Zn3Cu11GeS15 (0001) (space group #157) was studied in r2SCAN, where its surface formation energy equals 0.34 J/m^2. WC-type hafnium monosulfide (10-11) was studied in r2SCAN, where its surface formation energy equals 1.76 J/m^2. The (112) surface of Sr3WO6 (tristrontium tungstate) (space group #14) was studied in r2SCAN, where its surface formation energy equals 0.94 J/m^2. The (11-1) surface of SrAcGaTiO6 (space group P21/m) was studied in r2SCAN, where its surface formation energy equals 1.30 J/m^2. The (061) surface of AlSb (aluminum antimonide) (space group #55) was studied in r²SCAN+rVV10, where its surface formation energy equals 0.66 J/m^2. AlGa2Ru (110) (space group #136) was studied in r2SCAN (remark: may be polar), where its surface formation energy equals 1.66 J/m^2. The (310) surface of HgCd3S4 (space group P-43m) was studied in r²SCAN+rVV10 (remark: perhaps lowered by a distortion), where its surface formation energy equals 0.59 J/m^2. NbDy2LiO6 (10-14) (space group #146) was studied in r2SCAN, where its surface formation energy equals 1.02 J/m^2.